{"formula": "RhAl", "sg": "Pm3̄m, no. 221", "case": "Cd dissolved, element-rich limits at μ_i = μ_i(pure element) or where a vacancy formation energy reaches zero, other compounds neglected", "xc": "optB86b-vdW on r2SCAN geometries", "remark": "the same calculation in r2SCAN missed its lab check; may not be converged with the cell's size; this route is in doubt", "Q (V_Rh mechanism, equilibrium, Rh-rich, from the most stable site) [eV]": 8.47, "equilibrium activation energy Q for diffusion via Rh vacancies in the Al-rich limit, measured from its lowest-energy site [eV]": 3.27}